Computed values

GGA-PBEsol run on SnTe (R-3m), neutral Sn-on-Te antisite, under +0.75% of biaxial strain in the (0001) plane, 32-atom cell finished: computed gap between filled and empty levels = 0.000 eV
HSEsol run on nevskite (BiSe) finished: computed gap between filled and empty levels = 0.186 eV